Relaxed structures from a DFT study of these cases:
- H2 adsorbed on a full inhibitor layer of trimethoxy(propyl)silane (bound by Si(nPr)(OMe)3 + H* → SiC5H13O2* + CH4O; 2.0 per nm²) on amorphous WO3 with 4.1 OH per nm² (a model of tungsten's native oxide)
- the reaction C5H13O3Si* + H2 → C5H14O3Si + H* at a full inhibitor layer of trimethoxy(propyl)silane (bound by Si(nPr)(OMe)3 + H* → SiC5H13O2* + CH4O; 2.0 per nm²) on amorphous WO3 with 4.1 OH per nm² (a model of tungsten's native oxide)
- the reaction C5H13O2Si* + H2 → C5H14O2Si + H* at a full inhibitor layer of trimethoxy(propyl)silane (bound by Si(nPr)(OMe)3 + H* → SiC5H13O2* + CH4O; 2.0 per nm²) on amorphous WO3 with 4.1 OH per nm² (a model of tungsten's native oxide)

They can include metastable forms and reference structures, such as a clean host or a free molecule. Learned potentials proposed many of the starting structures, and made any amorphous part.

A slab (C15H44O81Si3W24), relaxed in r2SCAN+rVV10 with the first 41 atoms held:
167
Lattice="13 0 0 -6.5 11.2583 0 0 0 32.5" pbc="T T F"
O 9.265 6.312 6
O 4.03 7.802 6.834
O 5.083 1.396 6.901
O 6.802 7.093 6.996
W 8.525 6.497 7.505
O 9.619 2.319 7.848
W 5.19 7.299 7.954
O -4.59 11.031 8.09
O 8.461 4.839 8.161
O -3.351 7.589 8.39
W 5.209 1.922 8.495
O -0.436 8.037 8.541
O 4.078 3.421 8.591
O 6.772 2.964 8.651
O 0 2.267 8.779
O 4.562 5.848 8.786
O 1.914 5.646 9.039
W 8.707 3.062 9.056
O 5.324 8.605 9.173
O 6.236 0.538 9.312
O -2.498 9.727 9.434
O 3.776 1.086 9.534
O 7.17 6.813 9.628
W -1.751 8.041 9.59
W 3.143 4.679 9.686
W -3.952 10.958 9.659
O -5.116 9.355 10.006
O -2.032 6.262 10.066
O 8.383 1.628 10.191
O 9.856 3.882 10.182
O 2.038 3.284 10.321
W 0.402 2.379 10.408
O 1.269 0.734 10.642
W 6.707 8.163 10.662
O -0.513 4.042 10.75
W 7.045 0.512 11.014
O 11.819 1.503 11.228
O 2.555 7.682 11.188
O 1.342 10.29 11.179
O 3.686 5.254 11.291
O -0.996 8.367 11.286
O 5.672 9.829 11.299
W -1.931 4.949 11.439
O 5.26 7.307 11.619
O 5.382 0.173 11.757
O -3.48 10.34 11.758
O 9.24 5.734 11.989
O 7.735 7.897 12.211
W 5.102 11.233 12.196
O -1.005 6.107 12.433
W 3.58 7.038 12.376
O 7.292 1.632 12.549
O 3.208 1.6 12.633
O 3.441 10.996 12.706
O 0.585 2.665 12.759
O 10.598 3.741 12.783
W 3.881 0.075 12.944
W -0.681 8.191 13.175
W 8.785 6.805 13.348
O -2.71 7.738 13.307
O 1.036 8.789 13.292
O 2.234 6.117 13.499
O 3.62 8.48 13.551
O 6.093 11.232 13.641
O -1.341 9.71 13.734
O 4.563 5.813 13.938
O 7.216 5.915 13.993
O 5.293 0.975 14.228
O 6.18 3.511 14.311
O 2.598 3.555 14.254
W 6.835 1.839 14.381
W 0.759 3.169 14.427
W 2.427 9.8 14.387
O 7.926 0.017 14.466
O 9.695 5.461 14.544
O -3.732 10.78 14.494
O 8.707 2.855 14.556
O -0.733 4.206 14.62
W 10.243 3.716 14.688
O 11.062 1.877 14.773
H -0.75 6.264 14.824
O -0.523 7.207 14.757
W 3.059 5.268 14.975
O -4.662 8.079 14.968
O 3.986 10.544 15.278
W 6.149 5.254 15.353
O 0.541 1.731 15.458
W 11.839 0.48 15.667
W -4.575 9.709 15.692
O 1.914 8.954 15.798
O 1.358 4.556 15.909
O 4.452 4.534 15.997
O 6.794 10.476 16.038
H 2.423 7.549 16.081
O 6.961 1.716 16.22
O 2.83 6.638 16.176
O 5.805 6.904 16.174
H 0.654 5.06 16.385
O 10.489 3.869 16.541
O 7.255 4.657 16.507
H 4.255 1.919 16.735
H -1.091 10.804 16.66
H -0.054 9.422 17.014
O -3.539 9.715 17.048
O -0.707 5.643 17.224
O 11.499 0.877 17.29
H 0.553 7.244 17.425
O 4.478 8.747 17.507
C -0.551 10.283 17.457
Si 5.656 7.642 17.628
C 4.241 1.93 17.83
Si -1.938 4.704 17.836
O 7.109 8.424 17.81
Si 6.918 1.467 17.857
C -0.21 6.735 18.011
H 9.267 1.796 18.125
H -3.235 6.732 18.14
O 0.432 11.112 18.078
H 3.845 0.977 18.193
H 0.093 2.349 18.231
H 3.584 2.739 18.154
H 3.801 5.239 18.186
H -1.011 7.441 18.234
H -1.278 9.952 18.201
H 2.588 8.86 18.325
O 5.538 2.176 18.366
H 8.378 3.271 18.414
H 8.769 5.336 18.398
H 3.561 10.335 18.417
C 3.594 9.248 18.498
C -3.243 5.747 18.627
H 6.538 10.265 18.609
C 8.398 2.204 18.656
H 0.752 3.946 18.659
C 0.02 3.181 18.934
H 6.176 5.647 18.888
H 0.23 6.372 18.946
C 7.142 9.393 18.871
O -1.301 3.713 18.952
C 5.408 6.424 19.006
H -4.823 9.693 19.016
C 4.028 5.762 19.117
H 3.255 6.53 19.229
H 3.916 8.978 19.509
H 6.766 8.961 19.803
H 0.245 2.818 19.937
H 11.569 0.665 20.005
H 5.644 6.923 19.955
H 4.687 3.976 20.143
C -3.063 5.897 20.145
C 8.568 2.007 20.168
C 3.96 4.78 20.28
H -3.934 7.868 20.332
H 8.543 0.939 20.407
H 9.565 2.359 20.45
H 2.969 4.328 20.365
H -2.045 6.231 20.373
H 9.841 4.914 20.614
H 7.915 6.552 20.551
H 11.704 0.422 20.694
H 7.516 3.811 20.748
H 6.514 2.366 20.784
C 8.94 6.87 20.755
C 7.517 2.743 20.989
H 4.182 5.276 21.229
H -3.938 6.942 21.838
H 7.707 2.642 22.059

A slab (C15H44O81Si3W24), relaxed in r2SCAN+rVV10 with the first 41 atoms held:
167
Lattice="13 0 0 -6.5 11.2583 0 0 0 32.5" pbc="T T F"
O 9.265 6.312 6
O 4.03 7.802 6.834
O 5.083 1.396 6.901
O 6.802 7.093 6.996
W 8.525 6.497 7.505
O 9.619 2.319 7.848
W 5.19 7.299 7.954
O -4.59 11.031 8.09
O 8.461 4.839 8.161
O -3.351 7.589 8.39
W 5.209 1.922 8.495
O -0.436 8.037 8.541
O 4.078 3.421 8.591
O 6.772 2.964 8.651
O 0 2.267 8.779
O 4.562 5.848 8.786
O 1.914 5.646 9.039
W 8.707 3.062 9.056
O 5.324 8.605 9.173
O 6.236 0.538 9.312
O -2.498 9.727 9.434
O 3.776 1.086 9.534
O 7.17 6.813 9.628
W -1.751 8.041 9.59
W 3.143 4.679 9.686
W -3.952 10.958 9.659
O -5.116 9.355 10.006
O -2.032 6.262 10.066
O 8.383 1.628 10.191
O 9.856 3.882 10.182
O 2.038 3.284 10.321
W 0.402 2.379 10.408
O 1.269 0.734 10.642
W 6.707 8.163 10.662
O -0.513 4.042 10.75
W 7.045 0.512 11.014
O 11.819 1.503 11.228
O 2.555 7.682 11.188
O 1.342 10.29 11.179
O 3.686 5.254 11.291
O -0.996 8.367 11.286
O 5.669 9.829 11.294
W -1.93 4.948 11.439
O 5.26 7.307 11.62
O 5.382 0.175 11.756
O -3.481 10.345 11.763
O 9.236 5.73 11.994
O 7.734 7.893 12.213
W 5.1 11.232 12.194
O -1.006 6.107 12.435
W 3.579 7.038 12.377
O 7.294 1.631 12.549
O 3.213 1.611 12.621
O 3.44 10.996 12.707
O 0.589 2.665 12.753
O 10.601 3.74 12.779
W 3.883 0.086 12.942
W -0.684 8.192 13.174
O -2.712 7.735 13.312
O 1.033 8.79 13.291
W 8.782 6.803 13.351
O 2.236 6.113 13.497
O 3.618 8.48 13.55
O 6.097 11.223 13.636
O -1.344 9.713 13.728
O 4.566 5.819 13.95
O 7.221 5.923 14.02
O 5.295 0.985 14.227
O 6.184 3.52 14.312
O 2.6 3.553 14.252
W 6.838 1.849 14.379
W 0.763 3.164 14.423
W 2.423 9.799 14.389
O 7.919 0.015 14.471
O 8.71 2.853 14.547
O 9.702 5.457 14.548
O -3.719 10.804 14.503
O -0.733 4.195 14.62
W 10.246 3.713 14.687
O 11.063 1.869 14.758
H -0.767 6.279 14.848
O -0.523 7.216 14.761
W 3.06 5.266 14.976
O -4.662 8.089 14.967
O 3.981 10.544 15.283
O 0.547 1.718 15.445
W 6.148 5.254 15.376
W 11.839 0.477 15.655
W -4.58 9.722 15.679
O 1.913 8.946 15.795
O 1.357 4.548 15.908
O 4.449 4.526 16.003
O 6.779 10.453 16.029
H 2.428 7.549 16.094
O 6.971 1.734 16.221
O 2.82 6.63 16.177
O 5.8 6.894 16.211
H 0.654 5.054 16.382
O 10.489 3.845 16.541
O 7.248 4.639 16.525
H -1.189 10.847 16.484
H -0.258 9.357 16.658
H 4.342 1.969 16.865
O -3.588 9.71 17.066
O -0.736 5.654 17.2
C -0.651 10.217 17.199
O 11.524 0.884 17.281
H 0.493 7.284 17.382
O 4.418 8.711 17.508
Si 5.617 7.633 17.663
Si 6.987 1.279 17.813
Si -1.947 4.699 17.828
O 0.433 10.909 17.818
O 7.054 8.423 17.882
C 4.349 1.886 17.957
H 0.139 2.528 18.013
C -0.254 6.762 17.976
H -1.356 9.883 17.96
H 9.372 1.565 18.081
H -3.373 6.646 18.058
H 3.885 0.939 18.247
H 3.754 5.212 18.214
H -1.069 7.452 18.201
H 2.576 9.238 18.25
H 3.764 2.712 18.363
O 5.671 1.978 18.48
H 8.759 5.199 18.471
C 3.63 9.322 18.52
C -3.279 5.703 18.616
H 6.44 10.276 18.619
H 3.885 10.383 18.582
C 8.503 1.796 18.709
H 8.498 2.886 18.822
C 0.019 3.171 18.888
O -1.287 3.731 18.948
H 0.779 3.958 18.859
H 6.114 5.639 18.932
H 0.2 6.413 18.909
C 7.066 9.427 18.906
C 5.345 6.416 19.037
H -4.907 9.762 19.032
C 3.961 5.761 19.136
H 3.188 6.533 19.203
H 3.792 8.862 19.5
H 0.165 2.57 19.786
H 8.575 0.03 19.949
H 6.71 9.019 19.857
H 5.575 6.919 19.986
C 8.659 1.114 20.076
H 10.821 1.154 20.109
C -3.04 5.984 20.107
H 4.588 4.006 20.24
H -3.912 7.958 20.169
C 3.86 4.817 20.327
H -2.021 6.348 20.27
H 2.866 4.368 20.401
H 7.944 6.663 20.509
H 7.828 1.403 20.728
C 9.984 1.452 20.745
H 7.082 3.825 20.681
H 9.897 5.041 20.658
C -4.028 6.995 20.669
H 10.079 2.528 20.907
H 7.531 4.187 21.149
H 4.06 5.342 21.265
H 10.084 0.949 21.71
H -3.881 7.148 21.74

A slab (C15H42O81Si3W24), relaxed in r2SCAN+rVV10 with the first 41 atoms held:
165
Lattice="13 0 0 -6.5 11.2583 0 0 0 32.5" pbc="T T F"
O 9.265 6.312 6
O 4.03 7.802 6.834
O 5.083 1.396 6.901
O 6.802 7.093 6.996
W 8.525 6.497 7.505
O 9.619 2.319 7.848
W 5.19 7.299 7.954
O -4.59 11.031 8.09
O 8.461 4.839 8.161
O -3.351 7.589 8.39
W 5.209 1.922 8.495
O -0.436 8.037 8.541
O 4.078 3.421 8.591
O 6.772 2.964 8.651
O 0 2.267 8.779
O 4.562 5.848 8.786
O 1.914 5.646 9.039
W 8.707 3.062 9.056
O 5.324 8.605 9.173
O 6.236 0.538 9.312
O -2.498 9.727 9.434
O 3.776 1.086 9.534
O 7.17 6.813 9.628
W -1.751 8.041 9.59
W 3.143 4.679 9.686
W -3.952 10.958 9.659
O -5.116 9.355 10.006
O -2.032 6.262 10.066
O 8.383 1.628 10.191
O 9.856 3.882 10.182
O 2.038 3.284 10.321
W 0.402 2.379 10.408
O 1.269 0.734 10.642
W 6.707 8.163 10.662
O -0.513 4.042 10.75
W 7.045 0.512 11.014
O 11.819 1.503 11.228
O 2.555 7.682 11.188
O 1.342 10.29 11.179
O 3.686 5.254 11.291
O -0.996 8.367 11.286
O 5.669 9.828 11.296
W -1.93 4.949 11.44
O 5.261 7.306 11.619
O 5.381 0.178 11.757
O -3.48 10.342 11.759
O 9.24 5.732 11.992
O 7.735 7.896 12.213
W 5.099 11.232 12.194
O -1.004 6.107 12.435
W 3.58 7.039 12.377
O 3.208 1.602 12.637
O 7.295 1.628 12.55
O 3.439 10.996 12.709
O 0.59 2.672 12.753
O 10.6 3.739 12.779
W 3.881 0.077 12.945
W -0.68 8.191 13.174
W 8.784 6.805 13.349
O -2.709 7.736 13.31
O 1.035 8.788 13.294
O 2.236 6.117 13.502
O 3.621 8.48 13.549
O 6.096 11.228 13.635
O -1.34 9.713 13.726
O 4.565 5.819 13.945
O 7.221 5.914 14.003
O 5.296 0.979 14.23
O 6.182 3.514 14.309
O 2.601 3.555 14.263
W 6.838 1.843 14.38
W 0.761 3.17 14.423
W 2.428 9.798 14.392
O 7.92 0.012 14.474
O 8.708 2.853 14.544
O 9.701 5.457 14.547
O -3.727 10.778 14.496
O -0.738 4.196 14.622
W 10.243 3.713 14.686
O 11.06 1.869 14.76
O -0.522 7.218 14.762
H -0.785 6.286 14.857
W 3.061 5.271 14.979
O -4.656 8.073 14.974
O 3.985 10.543 15.284
O 0.545 1.726 15.445
W 6.151 5.251 15.362
W 11.841 0.48 15.658
W -4.578 9.708 15.69
O 1.922 8.944 15.798
O 1.349 4.563 15.903
O 4.454 4.528 15.999
O 6.788 10.465 16.024
H 2.435 7.545 16.105
O 6.975 1.734 16.222
O 2.832 6.629 16.19
O 5.808 6.902 16.182
H 0.647 5.074 16.372
O 10.482 3.841 16.541
O 7.251 4.648 16.518
H -1.168 10.831 16.473
H -0.24 9.341 16.656
H 4.333 1.954 16.829
O -3.562 9.724 17.059
O -0.763 5.666 17.197
C -0.631 10.204 17.192
O 11.526 0.887 17.282
H 0.482 7.28 17.419
O 4.47 8.724 17.518
Si 5.668 7.641 17.636
Si 6.975 1.269 17.811
Si -1.944 4.68 17.833
O 7.12 8.429 17.807
O 0.453 10.898 17.808
C 4.324 1.857 17.919
H 0.2 2.583 17.919
C -0.301 6.776 17.983
H -1.338 9.876 17.954
H 9.351 1.608 18.108
H -3.51 6.533 18.107
H 3.854 0.908 18.191
H 3.873 5.191 18.214
H -1.116 7.48 18.158
H 2.655 9.363 18.228
H 3.737 2.68 18.329
O 5.639 1.939 18.463
C 3.699 9.331 18.546
H 8.786 5.014 18.558
H 6.725 10.332 18.559
C 8.47 1.812 18.729
C 9.697 5.611 18.668
H 4.044 10.356 18.702
C 0.066 3.164 18.833
H 8.432 2.899 18.851
O -1.247 3.704 18.924
H 0.816 3.961 18.862
H 6.241 5.667 18.885
H 0.103 6.434 18.941
C 7.177 9.388 18.875
C 5.454 6.422 19.016
C 4.093 5.724 19.141
H -4.777 9.549 19.127
H 3.299 6.47 19.254
H 3.774 8.782 19.49
H 0.214 2.507 19.69
H 6.649 9.021 19.761
H 8.569 0.042 19.963
H 5.695 6.921 19.964
C 8.631 1.127 20.094
H 10.792 1.211 20.134
H 4.819 3.968 20.179
C -3.048 5.92 20.15
H -2.216 6.625 20.246
C 4.066 4.748 20.311
H 8.371 7.387 20.336
H 3.092 4.262 20.406
H 7.792 1.399 20.742
H -2.726 5.008 20.661
C 9.948 1.486 20.77
H 7.904 5.762 20.831
C 8.722 6.487 20.844
H 10.02 2.562 20.943
H 4.274 5.26 21.255
H 10.056 0.978 21.731
H 8.93 6.742 21.885

A slab (C10H30O79Si2W24), relaxed in r2SCAN+rVV10 with the first 41 atoms held:
145
Lattice="13 0 0 -6.5 11.2583 0 0 0 32.5" pbc="T T F"
O 9.265 6.312 6
O 4.03 7.802 6.834
O 5.083 1.396 6.901
O 6.802 7.093 6.996
W 8.525 6.497 7.505
O 9.619 2.319 7.848
W 5.19 7.299 7.954
O -4.59 11.031 8.09
O 8.461 4.839 8.161
O -3.351 7.589 8.39
W 5.209 1.922 8.495
O -0.436 8.037 8.541
O 4.078 3.421 8.591
O 6.772 2.964 8.651
O 0 2.267 8.779
O 4.562 5.848 8.786
O 1.914 5.646 9.039
W 8.707 3.062 9.056
O 5.324 8.605 9.173
O 6.236 0.538 9.312
O -2.498 9.727 9.434
O 3.776 1.086 9.534
O 7.17 6.813 9.628
W -1.751 8.041 9.59
W 3.143 4.679 9.686
W -3.952 10.958 9.659
O -5.116 9.355 10.006
O -2.032 6.262 10.066
O 8.383 1.628 10.191
O 9.856 3.882 10.182
O 2.038 3.284 10.321
W 0.402 2.379 10.408
O 1.269 0.734 10.642
W 6.707 8.163 10.662
O -0.513 4.042 10.75
W 7.045 0.512 11.014
O 11.819 1.503 11.228
O 2.555 7.682 11.188
O 1.342 10.29 11.179
O 3.686 5.254 11.291
O -0.996 8.367 11.286
O 5.676 9.835 11.293
W -1.93 4.941 11.443
O 5.266 7.309 11.621
O -3.478 10.34 11.748
O 5.381 0.166 11.762
O 9.246 5.732 12.018
O 7.742 7.906 12.219
W 5.124 11.235 12.206
O -0.994 6.108 12.425
W 3.579 7.037 12.375
O 7.279 1.633 12.543
O 3.203 1.586 12.675
O 3.466 10.986 12.717
O 0.584 2.723 12.76
O 10.626 3.729 12.768
W 3.876 0.054 12.956
W -0.669 8.176 13.173
O -2.696 7.72 13.322
O 1.044 8.781 13.311
W 8.778 6.825 13.353
O 2.252 6.122 13.503
O 3.631 8.479 13.552
O 6.14 11.204 13.638
O -1.338 9.69 13.74
O 4.589 5.821 13.944
O 7.243 5.88 13.99
O 5.302 0.95 14.238
O 6.167 3.492 14.332
O 2.598 3.587 14.306
W 6.842 1.821 14.379
W 0.75 3.231 14.424
W 2.449 9.8 14.395
O 7.939 0.012 14.451
O 8.697 2.838 14.473
O -3.771 10.729 14.466
O 11.105 1.857 14.637
O 9.705 5.443 14.597
W 10.218 3.714 14.685
O -0.752 4.254 14.654
H -0.749 6.202 14.696
O -0.508 7.148 14.737
W 3.1 5.299 14.993
O -4.659 8.073 14.969
O 4.012 10.562 15.294
O 0.557 1.782 15.428
W 6.181 5.226 15.358
W 11.86 0.52 15.622
W -4.578 9.698 15.728
O 1.949 8.975 15.818
O 1.358 4.646 15.92
O 4.475 4.548 16.022
H 2.448 7.577 16.137
O 6.823 10.566 16.073
O 7.005 1.69 16.218
O 2.883 6.674 16.181
O 5.872 6.905 16.152
H 0.75 5.27 16.333
O 10.428 3.615 16.533
O 7.281 4.635 16.515
H -0.694 10.257 16.5
H 4.393 1.857 16.722
H 10.768 2.847 17.03
O -3.439 9.782 16.994
O 11.484 1.09 17.201
O 4.634 8.744 17.537
C -0.373 10.047 17.526
Si 5.846 7.676 17.589
O 7.312 8.493 17.626
H 0.02 9.033 17.56
Si 7.009 1.299 17.827
C 4.323 1.796 17.812
O 0.66 10.94 17.943
H 3.818 0.866 18.083
H 3.733 2.644 18.164
H 4.146 5.268 18.216
H -1.237 10.124 18.187
H 9.339 1.588 18.303
H 2.926 9.609 18.258
O 5.605 1.863 18.427
H 8.485 3.117 18.433
C 3.945 9.405 18.591
H -5.737 10.336 18.597
C 8.432 2.058 18.704
H 6.557 5.741 18.831
C 7.507 9.294 18.813
H 4.433 10.357 18.818
C 5.759 6.477 19
H -4.452 9.21 19.113
C 4.415 5.752 19.158
H 3.622 6.48 19.356
H 3.913 8.792 19.496
H 6.866 8.942 19.623
H 6.015 6.972 19.944
H 5.183 3.929 20.035
C 8.407 1.886 20.227
C 4.456 4.709 20.268
H 3.483 4.23 20.399
H 8.328 0.823 20.475
H 10.553 1.991 20.504
H 7.51 2.362 20.635
H 9.733 3.542 20.671
C 9.649 2.474 20.886
H 4.736 5.163 21.222
H 9.631 2.348 21.97

A slab (C10H30O79Si2W24), relaxed in r2SCAN+rVV10 with the first 41 atoms held:
145
Lattice="13 0 0 -6.5 11.2583 0 0 0 32.5" pbc="T T F"
O 9.265 6.312 6
O 4.03 7.802 6.834
O 5.082 1.396 6.901
O 6.802 7.093 6.996
W 8.525 6.497 7.505
O 9.619 2.319 7.848
W 5.19 7.299 7.954
O -4.59 11.031 8.09
O 8.461 4.839 8.161
O -3.351 7.589 8.39
W 5.209 1.922 8.495
O -0.436 8.037 8.541
O 4.078 3.421 8.591
O 6.772 2.964 8.651
O 0 2.267 8.779
O 4.562 5.848 8.786
O 1.914 5.646 9.039
W 8.707 3.062 9.056
O 5.324 8.605 9.173
O 6.236 0.538 9.312
O -2.498 9.728 9.434
O 3.776 1.086 9.534
O 7.17 6.813 9.628
W -1.751 8.041 9.59
W 3.144 4.679 9.686
W -3.952 10.958 9.659
O -5.116 9.355 10.006
O -2.032 6.262 10.066
O 8.383 1.628 10.191
O 9.856 3.882 10.182
O 2.038 3.284 10.321
W 0.402 2.379 10.408
O 1.269 0.734 10.642
W 6.707 8.163 10.662
O -0.513 4.042 10.75
W 7.045 0.512 11.014
O 11.819 1.503 11.228
O 2.555 7.682 11.188
O 1.342 10.29 11.179
O 3.686 5.254 11.291
O -0.996 8.367 11.286
O 5.699 9.821 11.365
W -1.936 4.936 11.462
O 5.265 7.284 11.613
O 5.361 0.211 11.746
O -3.491 10.372 11.741
O 9.24 5.744 11.975
O 7.723 7.89 12.215
W 5.108 11.246 12.224
O -0.997 6.108 12.445
W 3.587 7.029 12.359
O 7.283 1.6 12.561
O 3.185 1.612 12.739
O 3.454 10.99 12.734
O 10.621 3.753 12.79
O 0.594 2.874 12.909
W 3.872 0.07 12.955
W -0.69 8.163 13.167
W 8.778 6.792 13.349
O -2.716 7.733 13.33
O 1.02 8.657 13.371
O 2.319 6.027 13.456
O 3.619 8.453 13.562
O 12.569 0.087 13.682
O -1.331 9.714 13.661
O 4.61 5.804 13.981
O 7.211 5.861 13.965
O 5.301 0.926 14.26
W 6.841 1.796 14.393
O 8.647 2.849 14.411
O 6.15 3.461 14.368
O 9.677 5.474 14.537
W 2.487 9.767 14.462
O -3.757 10.695 14.456
O 1.43 11.204 14.473
W 0.713 3.29 14.584
O 2.596 3.491 14.748
W 10.165 3.695 14.758
O -0.625 7.169 14.827
O 10.92 1.846 14.947
O -0.935 4.092 14.875
W 3.129 5.306 15.029
H -1.425 6.64 14.981
O 8.332 8.041 14.974
H 0.495 5.855 15.339
O 4.018 10.492 15.327
W 6.2 5.215 15.37
O 1.119 5.105 15.488
O 0.432 1.833 15.571
W -4.558 9.665 15.724
W 11.841 0.494 15.759
O 1.958 8.892 15.846
O 6.849 10.545 16.034
O 4.526 4.563 16.073
O 7.058 1.673 16.23
O 5.929 6.892 16.176
H 2.523 7.528 16.215
O 3.007 6.646 16.263
H -0.662 10.153 16.428
O 7.348 4.628 16.509
O 9.969 3.853 16.603
H 4.437 2.018 16.738
H 9.07 4.094 16.909
O -3.404 9.745 16.98
O 11.514 0.8 17.399
H 0.026 8.935 17.513
C -0.347 9.956 17.459
Si 5.893 7.658 17.616
O 7.341 8.505 17.635
O 4.674 8.718 17.59
Si 7.043 1.196 17.82
C 4.357 1.729 17.79
H 3.886 0.746 17.857
O 0.703 10.836 17.86
H -1.21 10.062 18.118
H 9.361 1.796 18.168
H 3.732 2.465 18.3
H 4.317 5.15 18.276
H 2.909 9.492 18.279
O 5.629 1.721 18.429
H -5.821 10.366 18.56
C 3.911 9.276 18.654
C 8.446 1.926 18.756
H 8.286 3.008 18.836
C 7.499 9.35 18.799
H 6.703 5.767 18.856
C 5.866 6.457 19.028
H 4.366 10.212 18.986
H -4.453 9.343 19.083
C 4.571 5.653 19.211
H 3.739 6.331 19.422
H 3.839 8.586 19.5
H 6.895 8.976 19.628
H 6.105 6.973 19.966
H 8.752 0.24 20.068
H 5.457 3.876 20.076
C 8.651 1.327 20.154
H 10.777 1.715 20.248
C 4.695 4.618 20.322
H 3.754 4.086 20.476
H 7.761 1.501 20.766
C 9.88 1.905 20.844
H 9.788 2.987 20.961
H 4.97 5.089 21.27
H 10.028 1.471 21.835
